| Crystal | Space group | Theory | Remark | Formation enthalpy [eV atom⁻¹] |
|---|---|---|---|---|
| VO2At | Cmcm | PBEsol | doubtful: it includes the strain energy of another functional's geometry | -1.8 |
| strontium magnesium oxide SrMg₄O₅ | C2/m | r2SCAN | - | -2.8 |
| cadmium zinc selenide CdZnSe₂ | I4̄2d | PBEsol | - | -0.6 |
| Cd₅HgSe₄Te₂ | P3m1 | r2SCAN | - | -0.6 |
| MgPt2In | Pmm2 | BLYP | - | -0.7 |
| Zr₂CN | P3m1 | PBEsol | - | -1.5 |
| Ti₄AsN₂S | P6̄m2 | MACE-MPA-0 (machine-learned potential) | - | -1.5 |
| SrLaLiSSe₂ | Cmcm | SOGGA | doubtful: it includes the strain energy of another functional's geometry | -1.8 |
| Ti₂SiAsTe₂ | P4̄m2 | LDA | - | -0.7 |
| cesium mercury bromide Cs₂HgBr | Cmcm | HSE06 | - | -1.1 |
| Nb₂SSe₃ | P3m1 | rVV10 | - | -0.9 |
| BaSrCaFeO₆ | F4̄3m | mBEEF | - | -2.4 |